Within PBEsol+D3, monoclinic Hg$_{3}$Mg$_{2}$Si$_{4}$Sr$_{2}$Zn [Cm] is found to have a computed band gap of 0.00 eV.
Within HSE12, orthorhombic ordered In$_{0.875}$Al$_{0.125}$P [Amm2] is found to have a computed band gap of 1.95 eV.
monoclinic Ba$_{3}$Sn$_{4}$Zn$_{2}$ [C2/m] (+2% biaxial strain in the (001) plane) was studied in DFT-HSE06, where its computed band gap equals 0.00 eV.
trigonal ordered Hf$_{0.75}$Ti$_{0.25}$P [P3m1] was studied in DFT-HSE06, where its computed band gap equals 0.00 eV.
Within DFT-r2SCAN, tetragonal Cs$_{2}$I$_{5}$In [P4/mmm] is found to have a computed band gap of 1.09 eV.
Within DFT-HSE06, trigonal As$_{2}$Cu$_{2}$Th [P$\bar{3}$m1] (on the lattice of ThCu2P2) (remark: doubtful: so small a gap may close between the k-points) is found to have a computed band gap of 0.05 eV.
tetragonal AlCuO$_{4}$Si [I$\bar{4}$] was studied in DFT-HSE06, where its computed band gap equals 2.95 eV.
Within HSEsol+SOC, CsScH2P2O8 [P21/c] is found to have a computed band gap of 7.09 eV.
monoclinic C$_{6}$HfMo$_{2}$Ti$_{4}$Zr [Pm] was studied in DFT-HSE06, where its computed band gap equals 0.00 eV.
monoclinic AgI$_{6}$Ta [C2/m] was studied in PBE0 (remark: doubtful), where its computed band gap equals 1.58 eV.
Within DFT (LDA), orthorhombic BSiTi$_{3}$ [Cmcm] is found to have a computed band gap of 0.00 eV.
B8 barium oxide (-1.6% biaxial strain in the (11-20) plane) was studied in GW (G₀W₀@PBEsol), where its computed band gap equals 3.69 eV. Measurements on unstrained BaO (phase not stated) find a band gap of 3.8 eV (123 to 303 K).